* TiTaN2 (P-3m1), (10-10) surface, 5.1 Å film: r2SCAN+SOC electron work function 4.1 eV
* Bi3SbTe6, nanosheet: SCAN (remark: doubtful: it includes the strain energy of another functional's geometry) formation enthalpy -0.1 eV per atom